At the r2SCAN level, trigonal TiSi5C6 in P3m1 shows a single-crystal elastic constant C13 of 77.64 GPa, a single-crystal elastic constant C33 of 482.9 GPa, a single-crystal elastic constant C44 of 67.56 GPa, a Poisson's ratio (Hill) of 0.258, a vL (polycrystal) of 10.64 km s⁻¹ and a polycrystalline transverse sound velocity of 6.082 km s⁻¹.

According to HSE06+D3(BJ), orthorhombic Sc2S2BrI in Pmm2 has an average volume per atom of 26.0 Å^3/atom.